{"compound": "OsRbCsO4", "space_group": "I-4", "method": "OFR2", "cell volume per atom [A^3/atom]": 25.8}
{"compound": "Al2B4SbAs5", "space_group": "Cm", "method": "PBEsol", "Al–neighbour distance averaged over the 4 closest atoms [Å]": 2.449}
{"compound": "Zn2PdAgTi8", "space_group": "I4/mmm", "method": "AM05", "formation energy [eV per atom]": -0.21}
{"compound": "MnCaSb2", "space_group": "P4/nmm", "system": "(101)-oriented surface, d_slab = 4.0 Å", "method": "r2SCAN", "remark": "not the ground state; doubtful", "DOS spin polarization near E_F [%]": 16.92}
{"compound": "fergusonite LuNbO4", "space_group": "C2/c", "system": "Cd substituting for Lu, 1 in 4", "method": "r2SCAN+rVV10", "energy of substitution [eV]": 9.12}
{"compound": "triiron aluminide", "space_group": "I4/mmm", "system": "(100)-oriented surface, d_slab = 8.0 Å", "method": "PBEsol", "work function [eV]": 4.85}
{"compound": "Ga2CuAsSe2", "space_group": "Cmc2_1", "system": "(010)-oriented surface, d_slab = 3.4 Å", "method": "HSE06", "average nearest-neighbor distance [Å]": 2.363, "film thickness measured between the outermost atomic centers [Å]": 2.347, "separation of the closest pair of atoms [Å]": 2.338}
{"compound": "Ga2InP2Sb", "space_group": "Imm2", "system": "(010)-oriented surface, d_slab = 6.2 Å", "method": "LDA", "remark": "doubtful: it includes the strain energy of another functional's geometry", "γ_surf [J m-2]": 0.77}
{"compound": "SnTi2Pb3O9", "space_group": "Pmm2", "system": "neutral antisite Pb on the Ti sublattice (Pb_Ti), 30-atom host supercell", "method": "HSE06", "calculated largest spacing between adjacent energy levels near the Fermi level [eV]": 3.128, "calculated energy gap between occupied and unoccupied states [eV]": 3.128}
{"compound": "Cd8Se7Te", "space_group": "Pm", "system": "neutral Se interstitial, 32-atom cell, from the pure elements", "method": "r2SCAN", "E_form [eV]": 1.39}
{"compound": "PtFe4Hf", "space_group": "F-43m", "system": "substitutional Ta impurity at the Hf site (Ta_Hf), substituted fraction x = 1/4", "method": "PBEsol+DMFT", "maximum dynamically screened moment of a d shell in the paramagnetic state [Bohr magnetons]": 1.434, "largest instantaneous d-shell moment m_inst [Bohr magnetons]": 2.181}
{"compound": "RhRuZr4", "space_group": "P4/mmm", "system": "(101)-oriented surface, d_slab = 6.2 Å", "method": "r2SCAN", "average nearest-neighbor distance [Å]": 2.588, "film thickness measured between the outermost atomic centers [Å]": 5.307, "separation of the closest pair of atoms [Å]": 2.465}
{"compound": "AuFrSe", "space_group": "Cmcm", "system": "(100)-oriented surface, d_slab = 3.6 Å", "method": "r2SCAN", "calculated minimum direct band gap [eV]": 1.885}
{"compound": "Sn2Al2Ba", "space_group": "P4/nmm", "system": "neutral antisite Sn on the Al sublattice (Sn_Al) (4-fold site), 30-atom host supercell", "method": "HSE06", "density of states N(E) averaged over approximately E_F ± 0.4 eV [states/eV per atom]": 0.308}
{"compound": "Mg2NF", "space_group": "I41/amd", "system": "(001) surface, 5.0 Å film", "method": "r2SCAN", "E_vac − E_VBM [eV]": 4.00}
{"compound": "Zn4YCa", "space_group": "Immm", "system": "(100)-oriented surface, d_slab = 6.6 Å", "method": "PBEsol", "γ_surf [J m-2]": 1.25}
{"compound": "Ir4Ru", "space_group": "I4/m", "system": "(100)-oriented surface, d_slab = 6.0 Å", "method": "LDA", "density of states N(E) averaged over approximately E_F ± 0.2 eV [states/eV per atom]": 1.426}
{"compound": "RuIrCu", "system": "(101) film, about 10 Å thick, with Rh for the outermost Cu", "method": "PBEsol", "work function [eV]": 4.89}
{"compound": "TiGeO4", "space_group": "Cmmm", "system": "Al substituting for Ge, 1 in 4", "method": "HSE06", "remark": "doubtful: it includes the strain energy of another functional's geometry", "energy of substitution [eV]": -1.03}
{"compound": "Hf2STe3", "space_group": "Pm", "system": "P substituting for Te (site 2 of 3), 1 in 12", "method": "BEEF-vdW", "energy of substitution [eV]": 0.68}
{"compound": "Cr2Pd3Pt5", "space_group": "Pm", "method": "r2SCAN+SOC", "remark": "not the ground state", "magnetization M [μ_B/atom]": 0.63}
{"compound": "AlNbZrC", "space_group": "P-3m1", "system": "substitutional Ge impurity at the Al site (Ge_Al), substituted fraction x = 1/8", "method": "HSE06", "energy of substitution [eV]": -0.39}
{"compound": "Zn4PdHf", "space_group": "P6/mmm", "system": "neutral interstitial N (N_i), 36-atom host supercell", "method": "HSE12s", "density of states N(E) averaged over approximately E_F ± 0.4 eV [states/eV per atom]": 0.256}
{"compound": "chromium antimony trisulfide", "space_group": "Pnma", "system": "substitutional Br impurity at the S site (Br_S) (next to 2 Cr and 1 Sb), substituted fraction x = 1/24", "method": "PET-OMat-S (machine-learned potential)", "energy of substitution [eV]": -0.07}